intermetallic TbCuPb (P63mc)
functional: DFT (r2SCAN)
⟨q_Bader⟩(Tb): 1.51 e
⟨q_Bader⟩(Cu): -0.52 e
⟨q_Bader⟩(Pb): -0.99 e